First-principles data

[r2SCAN] CsUNpO6 [Imma]: net moment = 0.00 μB per atom
[r2SCAN] Gd2HgO4 [C2/m]: net moment = 0.00 μB per atom
[r2SCAN] Co [P4_132]: net moment = 1.81 μB per atom [expt.: Co (P63/mmc): saturation moment per atom = 1.7 μB (bulk)]
[r2SCAN] Li4AgCl6 [Cc]: net moment = 0.00 μB per atom
[r²SCAN+U] KUTiO5 [C2/c]: net moment = 0.00 μB per atom
[r2SCAN] EuVO3Cl [P21/c]: net moment = 1.17 μB per atom
[r2SCAN] Ti8MnSn2 [Immm]: net moment = 0.00 μB per atom
[r2SCAN] Hf3V2Ga3 [P6_3/mcm]: net moment = 0.00 μB per atom
[r²SCAN+rVV10] TlCuAmSe3 [Cmcm]: net moment = 0.00 μB per atom
[r2SCAN] Sc11Pd4Ga9 [Cmmm]: net moment = 0.01 μB per atom
[r²SCAN+U+rVV10] CsMnIn2Cl5 [I4/mcm]: net moment = 0.00 μB per atom
[r2SCAN] Fe3Co2Pt3 [Immm]: net moment = 1.76 μB per atom
[r2SCAN] GdIrSi [Pnma]: net moment = 2.40 μB per atom
[r²SCAN+rVV10] Na3Th2PaTe6 [C2/m]: net moment = 0.00 μB per atom
[r2SCAN] Li4CuOsO6 [C2]: net moment = 0.08 μB per atom
[r2SCAN] Ta2Fe3Ru [P6_3/mmc]: net moment = 0.00 μB per atom
[r2SCAN] EuSc3S6 [P2_1/m]: net moment = 0.00 μB per atom
[r2SCAN] LaY2Mg [P4mm]: net moment = 0.00 μB per atom
[r2SCAN] Ta2FeNi9 [P4/mmm]: net moment = 0.39 μB per atom
[r2SCAN] TiVRhIn [F-43m]: net moment = 0.75 μB per atom
[r²SCAN+U] 2H-AgFeO2 [P6_3/mmc]: net moment = 0.00 μB per atom
[r2SCAN] Li2Ba2Cd [Immm]: net moment = 0.02 μB per atom
[r2SCAN] TiGaSb [P4/nmm]: net moment = 0.17 μB per atom
[r2SCAN] CrMn2ZnN [P4/mmm]: net moment = 0.00 μB per atom